| compound | symmetry | method | remark | result |
|---|---|---|---|---|
| rhombohedral KPmSe2 | R-3m, no. 166 | r2SCAN+rVV10 | - | avg. Bader charge (K) 0.80 e; avg. Bader charge (Pm) 1.88 e; avg. Bader charge (Se) -1.34 e |
| monoclinic Ba4IrGa | C2/c, no. 15 | r²SCAN | - | abs(m_spin) on Ga (SOC) 0.16 Bohr magnetons |
| hexagonal CoZn3 | P63/mmc, no. 194 | r²SCAN | - | reflectance (λ = 450 nm) 46 %; reflectance (λ = 550 nm) 56 %; reflectance (λ = 633 nm) 62 %; reflectance (λ = 650 nm) 63 % |
| monoclinic K2PbNpS4 | P2/m, no. 10 | r2SCAN+rVV10 | - | average volume per atom 27 Å³/atom |
| rhombohedral RbInI4 | R3c, no. 161 | r2SCAN+rVV10 | - | formation energy per atom -1.0 eV/atom |
| Ti2Co12P7 | P-6 | r²SCAN | metallic, and in good metals electrons carry most of the heat | ratio of bulk modulus to shear modulus 2.07; longitudinal wave speed c_L 7.23 km/s; transverse wave speed c_T 3.92 km/s; Debye-averaged speed of sound 4.38 km/s; Debye temp. 585 K; minimum lattice thermal conductivity κ_min 1.7 W m⁻¹ K⁻¹ |
| C12H22F3OP | Cc | r2SCAN+rVV10 | - | avg. Bader charge (C) 0.00 e; avg. Bader charge (H) 0.04 e; avg. Bader charge (P) 2.54 e; avg. Bader charge (O) -1.24 e; avg. Bader charge (F) -0.69 e |
| orthorhombic Ba2InGaSe5 | Cmc21, no. 36 | r2SCAN + spin-orbit coupling | - | spin splitting of the valence band 0.00 meV; linear spin-splitting coefficient for holes 0.12 eV Å; spin splitting Δ_CB 0.00 meV; conduction band spin splitting parameter α_c 0.18 eV Å |
| orthorhombic CaMg4Au | Pmma, no. 51 | r²SCAN | - | reflectance (λ = 450 nm) 78 %; reflectance (λ = 550 nm) 75 %; reflectance (λ = 633 nm) 75 %; reflectance (λ = 650 nm) 75 % |
| tetragonal LaCuTa2O7Cl | P4/mmm, no. 123 | r²SCAN | - | lanthanum 5d occupation number per atom 1.1; centre of gravity of the occupied La 5d states with respect to the top of the valence band -3.91 eV; lanthanum 4f occupation number per atom 0.2; centre of gravity of the occupied La 4f states with respect to the top of the valence band -2.81 eV; copper 3d occupation number per atom 9.2; centre of gravity of the occupied Cu 3d states with respect to the top of the valence band -2.21 eV |
| orthorhombic FeCrO2F2 | Pmm2, no. 25 | r2SCAN+U+rVV10 | - | average volume per atom 11 Å³/atom |
| monoclinic Na2CaZn2S4 | C2/m, no. 12 | HSE06 | - | calculated min. direct gap 3.43 eV; calculated SOC-corrected band gap 3.31 eV |
| jarosite-type KFe3(SeO4)2(OH)6 | - | r2SCAN+U | - | ratio of bulk modulus to shear modulus 1.41; longitudinal wave speed c_L 5.45 km/s; transverse wave speed c_T 3.29 km/s; Debye-averaged speed of sound 3.64 km/s; Debye temp. 491 K; minimum lattice thermal conductivity κ_min 1.4 W m⁻¹ K⁻¹ |
| trigonal Y6MgSi2Se14 | P3, no. 143 | r2SCAN shifted to the HSE06 gap | - | refractive index for 589 nm light polarised normal to the c axis 2.89; refractive index along the c axis at 589 nm 2.92 |
| orthorhombic La4Rh3Pt | Pmm2, no. 25 | r²SCAN | - | K_0 83 GPa |
| monoclinic Y2Ir2Al3 | C2/m, no. 12 | r²SCAN | - | calculated SOC-corrected band gap 0.00 eV |
| orthorhombic EuTa6O16 | Amm2, no. 38 | r²SCAN | - | DOS at E_F 0.19 per eV per atom |
| cubic Ca2AuSn | Fm-3m, no. 225 | r²SCAN | - | average volume per atom 26 Å³/atom |
| tetragonal LaCoRhP2 | I-4m2, no. 119 | r²SCAN | - | formation energy per atom -1.1 eV/atom |
| hexagonal CoRh3 | P63/mmc, no. 194 | r²SCAN | - | calculated band-gap energy 0.0 eV |
| Sr3AgAu2 | Cmmm | r²SCAN | - | CIELAB lightness 70; CIELAB red-green coordinate a* -4; b* 2; CIELAB chroma C* 5 |
| hexagonal Y2AgCuO4 | P-6m2, no. 187 | r²SCAN | - | magnitude of the Cu quadrupole coupling constant 48.0 MHz; highest zero-field quadrupole resonance frequency of the Cu nuclei 24.0 MHz |
| monoclinic Tl2PuO2F4 | C2/m, no. 12 | r²SCAN | - | abs(m_spin) on Pu (SOC) 1.53 Bohr magnetons; total spin moment (SOC included) 1.87 μB per formula unit |
| trigonal CoS2O6F2 | P-3, no. 147 | r2SCAN+U+rVV10 | - | N_V (300 K) 8.2e+20 cm⁻³; ΔE to next VB (same spin) 0.02 eV; energy separation between the spin-up and spin-down valence-band maxima 0.33 eV |